Ag2HfO6Te (R3) by PBEsol -> calculated lowest direct bandgap 0.514 eV
PdSe3Si (C2/m) by GW (G₀W₀@r²SCAN) -> calculated lowest direct bandgap 2.286 eV
COSe (R3m) by DD-r²SCANH -> calculated lowest direct bandgap 7.596 eV
CdMg7S5Se3 (P3m1) by r²SCAN0 -> calculated lowest direct bandgap 4.330 eV